Within r2SCAN, the (0001) I2 intrinsic stacking fault in Y in P6₃/mmc (remark: rough) is found to have an excess volume per unit fault area, ΔV/A of 0.12 angstrom.
gaseous InMe(NEt2) (name: (diethylamido)(methyl)indium) was studied in ωB97M-V//ωB97X-D3(BJ), where its proportion of In 5p character in the vertically ionised molecular orbital equals 34 %, its proportion of In 5s character in the vertically ionised molecular orbital equals 31 %, its proportion of C 2p character in the vertically ionised molecular orbital equals 17 %, its proportion of N 2p character in the vertically ionised molecular orbital equals 5 %, its fraction of the vertically ionized orbital outside the occupied free-atom shells equals 6 % and its r_rms of the orbital vacated on vertical ionisation equals 2.0 angstrom.
Within PBE0-D3(BJ), the gas-phase reaction Pb(OtBu)4 → Pb(OtBu)3 + OtBu (remark: not checked against measurements) is found to have a bond dissociation enthalpy, ΔH_298 of 181.0 kJ mol⁻¹ and a molar reaction entropy Δ_rS_m at 298 K and 1 bar of 210 J/(mol K).
Within PBE0-D3(BJ)/SMD//B3LYP-D4 with no outer waters and a literature proton hydration energy, the aqueous equilibrium [FeF3(H2O)2]⁻ ⇌ [FeF3(OH)]²⁻ + H2O + H⁺ (remark: the same calculation in ωB97M-V/SMD missed its lab check; the method's mean absolute error on like measurements is 4.1 log units) is found to have a pKa (25 °C) of 14.6.
antipolar orthorhombic (Pbca) HfO2 with Mo on 12.5% of the cation sites and compensating vacancies on 6.25% of the cation sites (stress-free, one quasi-random Hf26Mo4O64 cell) was studied in r2SCAN+rVV10, where its crystal volume per cation-sublattice site equals 32.42 Å^3.
CO adsorbed on Al/Ir-terminated IrAl(110) was studied in RPBE//rev-vdW-DF2 (remark: the same calculation in rev-vdW-DF2 missed its lab check), where its adsorption energy E_ads (negative = bound) equals -1.85 eV and its formation energy E_f with respect to gaseous CH₄, H₂O and H₂ equals 0.86 eV.
Within ωB97X-D3(BJ), gaseous MoO2Cl(OtBu)⁻ (doublet, anion of: (tert-butoxo)chlorodioxomolybdenum) is found to have a stockholder (Hirshfeld) charge on Mo of 0.71 e, a Hirshfeld charge per terminal O on the central Mo atom of -0.48 e, a stockholder (Hirshfeld) charge on Cl of -0.39 e, a Hirshfeld (stockholder) charge of the t-butoxy moiety of -0.37 e, an unpaired spin population on molybdenum from Hirshfeld analysis of 0.78 and an unpaired spin population on each terminal O of the central Mo from Hirshfeld analysis of 0.03.
Within rev-vdW-DF2, AlH(CH₃)I/θ-CuAl₂(001) (Al-terminated) (remark: this method missed its lab check) is found to have an adsorption energy E_ads (negative = bound) of -1.88 eV and a formation energy relative to Al(s), CH₄(g), HI(g) and H₂(g) of -1.78 eV.
An O atom (bonded to 1 In and 2 Ga; 2.56 Å from the defect) at an O vacancy holding two H (charge 0; as two H on metals; the missing O was bonded to 1 In, 1 Ga and 2 Zn; nearest metals Ga at 1.8 Å, Zn at 2.0 Å, In at 2.2 Å, Zn at 2.3 Å and In at 3.6 Å) in InGaZnO₄ (amorphous, quench rate = 270 K/ps) was studied in r2SCAN (remark: such values missed their lab check; a learned potential made the glass), where its C_Q (e²qQ/h) of ¹⁷O equals 5.16 MHz and its quadrupolar asymmetry parameter ηQ equals 0.68.
one Sc atom filling a single Mo vacancy 3.1 Å beneath the Si-terminated (112) facet of tetragonal-phase MoSi₂ was studied in r2SCAN+rVV10 on rescaled rev-vdW-DF2 geometries (remark: the same calculation in rev-vdW-DF2 missed its lab check on pure metals), where its E_f(Sc_Mo) with respect to solid Sc and Mo equals 0.85 eV and its energy of segregation from the corresponding site 5.0 Å deep to this site (negative if favorable) equals -0.87 eV.
Within ωB97M-V/SMD//B3LYP-D4 with 12 explicit outer waters, the aqueous half-reaction [Ru(C6H5N3)(H2O)5]³⁺ + e⁻ ⇌ [Ru(C6H5N3)(H2O)5]²⁺ (ligand, in any protonation state: benzotriazole) (remark: the method's mean absolute error on like measurements is 0.19 V; a structure keeps a stray imaginary mode) is found to have a standard electrode potential relative to the standard hydrogen electrode (SHE) of 0.44 V.
Within rev-vdW-DF2, the reaction 3 Mo(C6H6)2(g) + 2 SiH3Cl(g) → Mo3Si(s) + 6 C6H6(g) + SiCl2(g) + 3 H2(g) (remark: this method missed its lab check, putting depositions too far uphill) is found to have a ΔE_elec of reaction of -4.62 eV, a reaction free energy at 200 °C with each gas at 1 bar of -8.14 eV, a reaction free energy at 300 °C with each gas at 1 bar of -8.84 eV and a reaction free energy at 400 °C with each gas at 1 bar of -9.54 eV.
Within HSE06, Cr_Si in α-quartz SiO₂ in P3₂21 (lowest-energy configuration for each charge state) (remark: not checked against measurements) is found to have a ΔV_rel (q = +1, EF = EV) of -0.4 Å^3 and a defect relaxation volume in charge state +1 at EF = E_CBM of 16.4 Å^3.
Within r2SCAN+rVV10, Mg/Ta co-doped rocksalt AlN with 16.7% Mg and 8.33% Ta on the cation sites (cell and ions relaxed to zero stress, single Al₃₆Mg₈Ta₄N₄₈ SQS cell) is found to have a crystal volume per cation-sublattice site of 17.57 Å^3.
the decomposition Al(C₂H₅)Cl₂* → Al(C₂H₅)Cl* + Cl* over Al-terminated γ-TiAl(110) was studied in RPBE//rev-vdW-DF2, where its activation energy from the adsorbed reactant equals 0.25 eV and its transition-state level on the energy profile, with the gas-phase reactant as zero equals -0.71 eV.
An O atom (bonded to 1 Ga and 3 Zn; 3.52 Å from the defect) at an O vacancy holding two H (charge 0; as two H on metals; the missing O was bonded to 1 In, 1 Ga and 1 Zn; nearest metals Zn at 1.5 Å, Ga at 2.0 Å, In at 2.2 Å, Ga at 2.8 Å and Zn at 3.7 Å) in In-Ga-Zn oxide (amorphous, 2:1:1 metal atomic ratio) was studied in HSE06 on r2SCAN geometries (remark: such values missed their lab check; a learned potential made the glass), where its C_Q (e²qQ/h) of ¹⁷O equals 3.73 MHz.